Simulation summary

crystal & space group & theory & remark & ΔHf [eV atom⁻¹] & experimental value \\
\hline
hexagonal ZrNbAlC & #186 & DFT-LDA & - & -0.67 & - \\
HfNb2VC4 & I4/mmm & r2SCAN meta-GGA & - & -0.71 & - \\
trigonal Y3AuAg2 & #164 & DFT-LDA & - & -0.54 & - \\
hexagonal MgZnIn & #189 & revTPSS & - & -0.04 & - \\
orthorhombic LuAuOSe & #67 & MACE-MPA-0 (machine-learned potential) & - & -1.92 & - \\
tetragonal MgIn2Te4 & #111 & r2SCAN meta-GGA & - & -0.64 & - \\
orthorhombic ordered Ba0.5Sr0.5FeRhP2 & #21 & optPBE-vdW & - & -0.90 & - \\
orthorhombic Ba2PbF6 & #71 & SevenNet-0 (machine-learned potential) & - & -3.37 & - \\
orthorhombic In4N3As & #25 & DFT-LDA & doubtful: it includes the strain energy of another functional's geometry & -0.06 & - \\
orthorhombic ScPdCu2Ni2 & #44 & r2SCAN meta-GGA & - & -0.37 & - \\
SrBe2PAs & I4mm & LAK & doubtful: it includes the strain energy of another functional's geometry & -0.68 & - \\
cubic ZrSiO4 & #216 & SevenNet-l3i5 (machine-learned potential) & - & -2.98 & ZrSiO4 (zircon, I41/amd): formation enthalpy = -2034.2 kJ/mol (298 K) \\
tetragonal Al2CO & #115 & r2SCAN meta-GGA & - & -1.47 & - \\
monoclinic ScGe2SbTe5 & #8 & MS2 & doubtful: it includes the strain energy of another functional's geometry & -0.38 & - \\
cubic Mo6Sn2O & #225 & DFT (PBEsol) & - & -0.08 & - \\
tetragonal Pb2AlNbO6 & #123 & DFT (PBEsol) & - & -2.25 & - \\